First-principles data

ThSi2 in P6/mmm, (10-11)-oriented surface, film thickness 10.7 Å by r2SCAN+SOC (remark: doubtful) → density of states within about 0.2 eV of the Fermi level 0.613 states/eV per atom
MnSn4Te5 in I4, (110)-oriented surface, film thickness 6.9 Å by DFT (r2SCAN) (remark: not the ground state) → largest spin moment on one atom 4.528 μB
RbNa2Au3Sb2 in R-3m by WC (remark: doubtful: the gap is so narrow that the bands may be crossed or inverted) → calculated band gap 0.1 eV
GdAgCu4 in F-43m, Au_Cu center, substituted fraction x = 1/16 by DFT (r2SCAN) → density of states within about 0.4 eV of the Fermi level 0.447 states/eV per atom, spin polarisation near the Fermi level -7.31 %, net spin moment of the cell 29.54 μB, largest spin moment on one atom 6.852 μB
LaYZnAl in F-43m by BLYP → density of states within about 0.4 eV of the Fermi level 0.815 states/eV per atom
Zr2ZnIn in Pmmm by WC → formation energy -0.3 eV/atom
PdCuSn2 in P-3m1, neutral Cu-on-Pd antisite, 36-atom cell, from the pure elements by DFT (r2SCAN) → formation energy 1.1 eV
TiCu3 in P6_3/mmc by EAM (force field) → volume 13 Å³/atom